Simulation summary

We ran DFT-PBE on Zr4Cu4HgGe (Cmmm, No. 65) (under biaxial strain of +1% in the (010) plane) and found that its density of states within about 0.2 eV of the Fermi level is 0.805 states/eV per atom. When Bi2CuO4 (I4/mmm, No. 139) (cell parameters taken from Gd2CuO4) is calculated with DFT-PBE, the density of states within about 0.2 eV of the Fermi level is 0.277 states/eV per atom. When PtAg3 (Pm-3m) (+0.75% biaxial strain in the (001) plane) is calculated with DFT-r2SCAN, the density of states within about 0.2 eV of the Fermi level is 0.288 states/eV per atom, the mean Fermi velocity is 9.804 10⁵ m/s, the energy relative to the unstrained cell is 0.747 meV/atom and the mean in-plane stress, positive in tension is 0.884 GPa. We ran DFT-PBE on PdNiZn2 (P4/mmm) (+1.6% uniaxial strain along [110], other dimensions held) and found that its density of states within about 0.2 eV of the Fermi level is 0.414 states/eV per atom, its mean Fermi velocity is 5.849 10⁵ m/s, its energy relative to the unstrained cell is 2.114 meV/atom and its uniaxial stress, positive in tension is 3.538 GPa. We ran DFT (LDA) on GaInNSb (R3m, No. 160) and found that its density of states within about 0.2 eV of the Fermi level is 0.224 states/eV per atom. When GaGe2SbTe5 (P3m1) is calculated with r2SCAN+rVV10, the density of states within about 0.2 eV of the Fermi level is 0.252 states/eV per atom. We ran DFT-r2SCAN on Sb (Pm-3m, No. 221) (at 4 GPa) (remark: doubtful) and found that its density of states within about 0.2 eV of the Fermi level is 0.426 states/eV per atom. We ran DFT-PBEsol on LiAuSb (P4/nmm) (-3% biaxial strain in the (100) plane) and found that its density of states within about 0.2 eV of the Fermi level is 0.464 states/eV per atom, its energy relative to the unstrained cell is 10.70 meV/atom and its mean in-plane stress, positive in tension is -2.667 GPa.